Calculated properties

HSEsol run on TiRhP in P-62m, (10-10) surface, 16.2 Å film finished: vacuum work function = 3.76 eV
HSE06 run on Ba3As in R-3m, (11-20) surface, 9.2 Å film finished: vacuum work function = 2.26 eV
r²SCAN run on CrHf2Rh in P4/mmm, (110) surface plane, 4.5 Å film finished: vacuum work function = 3.98 eV
r²SCAN run on Ga2Pd2YZn in P-3m1, (11-20) surface plane, 6.4 Å film finished: vacuum work function = 4.29 eV
HSE06 run on Au4Cu in I4/mmm, (101) surface plane, 11.3 Å film finished: vacuum work function = 4.91 eV
HSE06 run on TaTi in P4/mmm, (101) surface plane, 10.3 Å film finished: vacuum work function = 3.38 eV
HSEsol run on Co3Pt5 in P4/mmm, (110) surface plane, 3.8 Å film finished: vacuum work function = 5.34 eV
HSE06 run on AgInPtSc in F-43m, (110) surface plane, 7.0 Å film finished: vacuum work function = 4.16 eV
PBEsol run on As2Te3, neutral As on the Te site (6-fold site) in a sheet, 35-atom cell finished: vacuum work function = 4.87 eV
HISS run on GdInPt2 in P63/mmc, (10-10) surface plane, 11.8 Å film finished: vacuum work function = 3.70 eV
HSE06+D3(BJ) run on PdTe6V2 in C2/m, atomically thin sheet, 1 layer finished: vacuum work function = 5.32 eV
r²SCAN run on Y2Pd2Al in P4/mbm, (101) surface, 11.7 Å film finished: vacuum work function = 3.15 eV